Calculated properties

When a (010) film of TiSi (about 8 Å thick, with Hf for the outermost Ti) is calculated with LDA, the density of states within about 0.2 eV of the Fermi energy is 0.624 states/eV per atom.

We ran TPSS on a (11-20) slab of trigonal Sn<sub>2</sub>GeSeTe<sub>2</sub> (#156) (6.4 Å thin film) and found that its electron affinity χ is 4.1 eV.

When neutral aluminum on the arsenic site (Al<sub>As</sub>) in monoclinic AlBNAs (#8) ((10-10) biaxial strain ε = -1.5% (indexed on the ordered crystal's axes), 36 atoms per cell, elemental reference states) is calculated with PBE (remark: doubtful: it includes the strain energy of another functional's geometry), the formation enthalpy is 2.4 eV.

We ran r2SCAN on Ni substituting for Cu in CuInSTe (R3m) (1 in 7) and found that its density of states within about 0.4 eV of the Fermi energy is 0.275 states/eV per atom.

We ran r2SCAN on a (101) slab of CuAl2-type NiZr<sub>2</sub> (4.1 Å thin film) and found that its density of states within about 0.2 eV of the Fermi energy is 1.119 states/eV per atom.

When an arsenic atom occupying a silicon lattice site (As<sub>Si</sub>) (next to 1 Pd, 3 Pt and 5 Ti) in orthorhombic PdPtTi<sub>2</sub>Si<sub>2</sub> (#31) (substitution level 1/8) is calculated with r2SCAN (remark: doubtful: it includes the strain energy of another functional's geometry), the substitution energy E<sub>sub</sub> is 0.6 eV.

We ran PBE+D3(BJ) on a (11-20) slab of rhombohedral In<sub>2</sub>PAs (#160) (8.6 Å thin film) and found that its theoretical bandgap energy is 1.0 eV.

We ran PBEsol on trigonal Zn<sub>2</sub>SeTe (#156) and found that its B<sub>0</sub> is 56 GPa.

When hexagonal AgLa<sub>3</sub>SiS<sub>7</sub> (#173) is calculated with HSE06@PBE, the theoretical largest energy gap near the Fermi level is 3.063 eV and the theoretical electronic gap between occupied and empty levels is 3.063 eV.

We ran PBEsol on a neutral vacancy on the cobalt sublattice (V<sub>Co</sub>) in B2 cobalt monoaluminide (in the aluminum-rich limit, using a cell of 32 atoms) and found that its formation enthalpy is 0.1 eV.

We ran PBEsol on tetragonal Sn<sub>3</sub>CaSe<sub>2</sub>S<sub>2</sub> (#123) and found that its average volume per atom is 25 Å^3/atom.

We ran PBEsol on a zinc atom occupying a gallium lattice site (Zn<sub>Ga</sub>) in tetragonal GaInTe<sub>2</sub> (#140) (substitution level 1/8) (remark: doubtful) and found that its substitution energy E<sub>sub</sub> is 0.0 eV.

When a neutral vacancy on the nitrogen sublattice (V<sub>N</sub>) in rhombohedral InScN<sub>2</sub> (#166) (calculated in a cell of 28 atoms) is calculated with LDA (remark: doubtful), the total spin moment per cell is 0.186 μB and the max. atomic spin moment m<sub>s</sub> is 0.021 μB.

When a sheet of BiSbTe<sub>3</sub> is calculated with PBE, the lattice parameter a is 4.371 Å and the vertical distance between the top and bottom atoms is 7.494 Å.

We ran PW91 on a nitrogen atom occupying an oxygen lattice site (N<sub>O</sub>) (site 1 of 4) in monoclinic CuCdMg<sub>4</sub>O<sub>6</sub> (#10) (16.7% N substitution) (remark: doubtful: the moment doesn't fit the electron count, so bands are partly filled on this k-mesh) and found that its total spin moment per cell is 1.881 μB and its max. atomic spin moment m<sub>s</sub> is 0.784 μB.

We ran HSEsol on a (10-10) slab of 4H-zinc(II) sulfide (#186) (16.7 Å thin film) and found that its theoretical bandgap energy is 2.8 eV. In experiments on bulk ZnS (4H, P63mc), the band gap is 3.85 eV.

When a neutral vacancy on the silicon sublattice (V<sub>Si</sub>) (site 1 of 2) in rhombohedral SnSi<sub>6</sub>Ge<sub>7</sub> (#146) (calculated in a cell of 28 atoms) is calculated with PBEsol, the avg. 1NN radial relaxation around the defect (+ outward, − inward) is -0.342 Å and the largest displacement magnitude among host-lattice atoms is 0.580 Å.

We ran PBE on rhombohedral Cu<sub>2</sub>S<sub>3</sub>O<sub>12</sub> (#148) and found that its lattice parameter a is 8.264 Å and its c lattice constant is 22.80 Å.

We ran PBE on KAgAlF5 (Pmmm) (remark: doubtful: it includes the strain energy of another functional's geometry) and found that its mixing energy relative to K<sub>2</sub>AlF<sub>5</sub> and Ag<sub>2</sub>AlF<sub>5</sub> in the P4/mmm structure is -1.023 meV/atom.

When the (001) surface of AuZr2 (I4/mmm) (5.7 Å film) is calculated with LDA (VWN), the density of states within about 0.2 eV of the Fermi energy is 1.786 states/eV per atom.

When a silver atom occupying a silicon lattice site (Ag<sub>Si</sub>) (site 2 of 4) in triclinic silicon dioxide (SiO<sub>2</sub>) (#1) (substitution level 1/8) is calculated with PBE, the total spin moment per cell is 1 μB and the max. atomic spin moment m<sub>s</sub> is 0.150 μB.

We ran HSE06@PBE on a sheet of monoclinic ZrHf<sub>3</sub>S<sub>8</sub> (#10) (number of layers: 1) and found that its theoretical direct band gap is 2.121 eV.

When O substituting for N (site 1 of 2) in β-Si3N4 (P63/m) (1 in 16) is calculated with PBE (remark: doubtful: it includes the strain energy of another functional's geometry), the substitution energy E<sub>sub</sub> is 1.0 eV.

When a (111) slab of cubic niobium metal (Nb) (#229) (4.7 Å thin film) is calculated with PBEsol, the electron work function is 3.8 eV. When it is measured, the work function is 4.37 eV (single crystal, (111) face, recommended from several methods).

We ran PBE on a (010) film of PtGe (about 7 Å thick, with Zr for the outermost Pt) and found that its electron work function is 4.0 eV.

When a (0001) slab of rhombohedral gallium(III) phosphide (GaP) (#166) (6.4 Å thin film) is calculated with WC, the theoretical bandgap energy is 1.6 eV. Experimentally, bulk GaP (sphalerite, F-43m) has a band gap of 2.24 eV (298 K).

When the (110) surface of MnPtSb (F-43m) (11.0 Å film) is calculated with r2SCAN+rVV10, the magnetization M is 1.4 μ_B/atom.

When a (100) slab of monoclinic niobium diphosphide (NbP<sub>2</sub>) (#12) (3.9 Å thin film) is calculated with r2SCAN, the γ<sub>surf</sub> is 2.1 J/m2.

When chalcopyrite CdGeP2 (I-42d) is calculated with PBEsol (remark: doubtful), the mean clamped-ion dielectric constant is 12.87 and the polarization-averaged long-wavelength refractive index is 3.588. In experiments on CdGeP2 (I-42d), the electronic permittivity is 9.85 (chalcopyrite) and the refractive index is 3.15 (chalcopyrite, at 10600 nm).

When a neutral Si vacancy (site 1 of 8) in HfTi7Si8 (Pm) (32-atom cell, from the pure elements) is calculated with PET-MAD-S 1.6 (machine-learned potential), the formation enthalpy is 2.3 eV.

When Fe2SeTe (P4mm) is calculated with rev-vdW-DF2, the magnetization M is 0.9 μ_B/atom.

We ran r2SCAN on a (010) film of nickel monogermanide (NiGe) (thickness ~10 Å, Pt replacing the outermost Ni atoms) and found that its density of states within about 0.2 eV of the Fermi energy is 0.333 states/eV per atom.